Computed values

| formula | space group | case | functional | remark | substitution energy [eV] |
|---|---|---|---|---|---|
| ZnGa2O4 spinel | - | Be_Zn defect, 1/4 substitution | HSE | doubtful: it includes the strain energy of another functional's geometry | -1.24 |
| TaTe4 | #15 | Ir_Ta defect, 1/6 substitution | OFR2 | doubtful: it includes the strain energy of another functional's geometry | 2.72 |
| stibnite Sb2S3 | - | Au_Sb defect (5-fold site), 1/16 substitution | r²SCAN+rVV10 | - | 1.87 |
| RhTe6I3 | #167 | Ru_Rh defect, 1/4 substitution | rev-vdW-DF2 | - | 1.15 |
| IrGe4 | #152 | Sn_Ir defect, 1/6 substitution | HSE | doubtful: it includes the strain energy of another functional's geometry | 4.00 |
| La3B2N4 | #71 | F_N defect, 1/16 substitution | BEEF-vdW | doubtful: it includes the strain energy of another functional's geometry | -2.15 |
| Zr3GeO8 | #121 | Ir_Ge defect, 1/4 substitution | MS0 | doubtful: it includes the strain energy of another functional's geometry | 5.93 |
| Ti4TaAl2C3 | R3m | S substituting for C (site 3 of 3), 1 in 12 | HSE | doubtful: it includes the strain energy of another functional's geometry | 0.11 |